According to HSE06 ΔSCF on r²SCAN geometries, Be on Ga's site next to interstitial H in CuAu-I ordered InGaAs2 (P-4m2) (In and Ga in alternate (001) planes (the real alloy is mostly random), charge 0, atom: As with 1 Be at 2.22 Å, 1 Ga at 2.46 Å and 2 In at 2.62 Å, 2.2 Å from the defect) (remark: such values missed their lab check; one k-point can split like atoms by about 0.3 eV) has a binding-energy shift of the As 3d photoemission peak from its position in the defect-free material of -0.13 eV.
According to HSE06 ΔSCF, an As atom (bonded to 2 Ga at 2.52 Å and 2 In at 2.58 to 2.66 Å; 3.0 Å from the defect's centre; 6.8 Å into the In0.5Ga0.5As from the interface) at interstitial H (charge +1; 9.0 Å into the In0.5Ga0.5As from the interface) in a stack of Al2O3 on As-terminated In0.5Ga0.5As(001) (remark: atoms' shifts narrowly missed their lab check; one small model of the interface; the alloy is an ordered stand-in) has an As 3d XPS peak shift towards higher binding energy from the mean peak position inside defect-free In<sub>0.5</sub>Ga<sub>0.5</sub>As of 0.34 eV.
According to HSE06 ΔSCF on r²SCAN geometries, a nearest-neighbor O<sub>As</sub>–Sn<sub>Ga</sub> pair in zinc blende gallium arsenide (charge 0, atom: As with 3 Ga at 2.43 to 2.44 Å and 1 Sn at 2.67 Å, 2.7 Å from the defect) (remark: such values missed their lab check; one k-point can split like atoms by about 0.3 eV) has a binding-energy shift of the As 3d photoemission peak from its position in the defect-free material of -0.17 eV.
At the r²SCAN ΔSCF level, a nearest-neighbor v<sub>Al</sub>–H<sub>i</sub> pair in zinc blende aluminum arsenide (charge -2, atom: As with 3 Al at 2.40 to 2.41 Å, 2.3 Å from the defect) (remark: such values missed their lab check; one k-point can split like atoms by about 0.3 eV) shows a binding-energy shift of the As 3d photoemission peak from its position in the defect-free material of -1.46 eV, an initial-state term of ΔE<sub>B</sub>(As 3d) (defective minus perfect crystal) of -1.42 eV and a screening contribution to the As 3d binding-energy shift with respect to the pristine crystal of -0.04 eV.
At the PBEsol ΔSCF on HSE06 geometries level, an As atom (bonded to 2 Ga at 2.40 to 2.42 Å and 1 Al at 2.68 Å; 0.0 Å from the defect's centre; 0.7 Å into the GaAs from the interface) at an As dangling bond (backed by two Ga and one Al) (charge -1; 0.7 Å into the GaAs from the interface) in a stack of Al<sub>2</sub>O<sub>3</sub> on GaAs(001) (As-term.) (remark: atoms' shifts narrowly missed their lab check; one small model of the interface) shows an As 3d XPS peak shift towards higher binding energy from the mean peak position inside defect-free GaAs of -1.01 eV, an As 3d ΔBE (initial-state part, ref. mean BE inside GaAs without the defect) of -1.06 eV and a final-state contribution to the As 3d binding-energy shift relative to the mean line inside defect-free GaAs of 0.05 eV.
At the HSE06 ΔSCF on r²SCAN geometries level, As on Si's site next to a vacancy of Si in 4H-SiC (P63mc) (4H polytype, charge -3, on the Si site with 4 C at 1.88 to 1.89 Å and the Si site with 4 C at 1.89 to 1.90 Å, atom: As with 4 C at 1.82 to 1.96 Å, part of the defect) (remark: such values missed their lab check) shows an As 3d core-level binding energy shift relative to substitutional As on the Si site in charge state +1 of -1.96 eV.